compound; symmetry; case; method; volumetric change [%]
Si₅Ge₃Sn₂; R3m; at 0.5 GPa; GGA-PBEsol; -0.761
MoAsBr; R3m; at 2 GPa; PBE+D3(BJ); -3.268
AlB2N3; R32; at 0.5 GPa; rVV10; -1.629
MoReTe4; P-6m2; at 3 GPa; PBE+D3(BJ); -6.434